Computed values

With PBE+D3(BJ), we obtain for Bi4S3Se3 (C2/m) a mean spacing of the layers of 9.329 Å. With PBE+D3(BJ), we obtain for SbGaSe2Te (C2/m) a mean spacing of the layers of 9.378 Å. Calculations on monoclinic InSe (C2/m) with PBE+D3(BJ) yield a mean spacing of the layers of 4.208 Å. Calculations on NbSnS4 (P2/m) with PBE+D3(BJ) yield a mean spacing of the layers of 5.590 Å. Calculations on Ga2TeSe (Cm) with PBE+D3(BJ) yield a mean spacing of the layers of 5.001 Å. With r2SCAN+D3(BJ), we obtain for TiPt2S2Se4 (Cm) a mean spacing of the layers of 5.751 Å. Calculations on Mo2S3Se (C2/m) with r2SCAN+D3(BJ) yield a mean spacing of the layers of 6.275 Å. With PBE+D3(BJ), we obtain for TiVS4 (P2/m) a mean spacing of the layers of 5.555 Å. Calculations on Bi3SbTe6 (Cm) with PBE+D3(BJ) yield a mean spacing of the layers of 10.07 Å. Calculations on WMoSe2Te2 (Pm) with PBE+D3(BJ) yield a mean spacing of the layers of 6.739 Å. With r2SCAN+D3(BJ), we obtain for H4CdZnO4 (P2/m) a mean spacing of the layers of 4.537 Å. With PBE+D3(BJ), we obtain for GeSSe (P2/m) a mean spacing of the layers of 5.880 Å. Calculations on HfSnSe4 (P2/m) with PBE+D3(BJ) yield a mean spacing of the layers of 6.010 Å. Calculations on NbW3S8 (Cm) with PBE+D3(BJ) yield a mean spacing of the layers of 5.915 Å. Calculations on BiSb3Te6 (Pm) with PBE+D3(BJ) yield a mean spacing of the layers of 10.02 Å. Calculations on HfVS4 (P2/m) with PBE+D3(BJ) yield a mean spacing of the layers of 5.583 Å.